Os2Mn2YLaP4 (space group C222, no. 21) | GGA-PBEsol | E_f: -0.91 eV atom⁻¹
AlCuSTe (space group I212121, no. 24) | optPBE-vdW | V/N: 23.5 A^3/atom
rock-salt tin telluride (space group Fm-3m, no. 225), +2% biaxial strain parallel to (111) | HSE | calculated bandgap: 0.00 eV [measured: unstrained SnTe (NaCl type, Fm-3m): band gap = 0.18 eV (300 K)]
Bi2SrS4 (space group R-3m, no. 166) | rVV10 (remark: without LO-TO splitting) | top zone-centre optical mode: 255 cm⁻¹
rhombohedral BaTiO3 (space group R3m) | RS-DDH | calculated minimum direct energy gap: 4.227 eV [measured: BaTiO3 (tetragonal, P4mm): smallest direct gap = 3.05 eV (single crystal, 298 K, from k^2 extrapolation, optical absorption edge)]
Al2Ga2P3Sb (space group Cm, no. 8) | TASK (remark: doubtful) | CBM effective mass: 0.40 m₀
LaH2I (space group R-3m, no. 166) | LDA | V/N: 19.4 A^3/atom
HfZrAsP (space group P63mc) | GGA-PBEsol | bulk modulus B: 143 GPa
La2IrTe (space group R-3m) | r²SCAN | V/N: 30.3 A^3/atom
PtLaCa (space group Cmcm, no. 63) | SevenNet-l3i5 (machine-learned potential) | lowest zone-centre optic mode frequency (negative when imaginary): 28.79 cm⁻¹
Al5P4Sb (space group I-4, no. 82), ε_biax = -4.5% in the (001) plane, all other strains zero | r²SCAN | energy difference ΔE with respect to the unstrained lattice: 56.86 meV atom⁻¹ | ⟨σ_∥⟩ (tension positive): -10.06 GPa
SnGa2Al2As2Se (space group C2, no. 5) | PET-MAD-S 1.6 (machine-learned potential) | bulk modulus B: 56 GPa
carbon subsulfide (C3S2) (space group Cmce, no. 64), at 2 GPa | HSE06+D3 | calculated bandgap: 2.25 eV
Li2SiSSe2 (space group Imm2) | HSE | V/N: 21.3 A^3/atom
Al3Fe4 (space group I4/mmm, no. 139), +3% [001] uniaxial strain | HSE | calculated bandgap: 0.00 eV
Ge5S2Se3 (space group I4/mmm, no. 139) | rev-vdW-DF2 | calculated bandgap: 0.00 eV
ZrSe (space group P4/nmm) | LDA (remark: doubtful) | average Fermi velocity: 3.366 10⁵ m/s
GaZnNO (space group Pca21, no. 29) | r²SCAN | V/N: 11.6 A^3/atom
SrCd3O4 (space group Pm-3m) | LDA | lowest zone-centre optic mode frequency (negative when imaginary): 99.82 cm⁻¹
SnSi5 (space group P3m1), +3% biaxial strain in the (0001) plane | r²SCAN | strain along the (0001) plane normal: -1.126 %
WRh2Al (space group P4/mmm) | HSE | bulk modulus B: 273 GPa
PdTaTe3S (space group P3m1, no. 156) | HSE06+D3(BJ) | bulk modulus B: 55 GPa
Ge9Sn5 (space group R3m) | HSEsol | calculated bandgap: 0.00 eV
GaAuNiLa (space group R3m, no. 160) | HSE | lowest zone-centre optic mode frequency (negative when imaginary): 87.98 cm⁻¹
Ag3AuLa2 (space group Pmm2, no. 25), at 4 GPa | vdW-DF-cx | D(E) averaged from about 0.2 eV below to about 0.2 eV above E_F: 0.920 states/eV per atom
SnCuLiMgS4 (space group I-4, no. 82), +1% biaxial strain parallel to (001) | RS-DDH+SOC | calculated bandgap: 2.47 eV
InZr2N (space group R-3m, no. 166) | GGA-PBEsol | lowest zone-centre optic mode frequency (negative when imaginary): 89.87 cm⁻¹
MgCu2SiTe4 (space group I-42m) | PBE0 | calculated bandgap: 2.29 eV
alpha-Pd3Nb, -1% biaxial strain parallel to (110) | GGA-PBEsol | D(E) averaged from about 0.2 eV below to about 0.2 eV above E_F: 0.463 states/eV per atom | average Fermi velocity: 4.597 10⁵ m/s | energy difference ΔE with respect to the unstrained lattice: 3.953 meV atom⁻¹ | ⟨σ_∥⟩ (tension positive): -4.274 GPa
SnHf2N MAX phase (space group P63/mmc, no. 194) | r²SCAN | mass density: 12.24 g cm⁻³ | avg. NN distance r_NN: 2.448 Å | length of lattice vector a: 3.252 Å | lattice parameter c: 14.51 Å | mean bond length between the Sn site and its 6 nearest neighbours: 3.030 Å [measured: a = 3.31, c = 14.3 Å (MAX phase)]
CaCu4Sn (space group F-43m) | HSE | longitudinal sound velocity v_l (polycrystalline): 4.581 km s⁻¹ | polycrystalline transverse sound velocity: 2.613 km s⁻¹ | θ_D from the mean sound velocity: 343.2 K
Al4Ga2N3As3 (space group Cm, no. 8) | HISS | V/N: 15.8 A^3/atom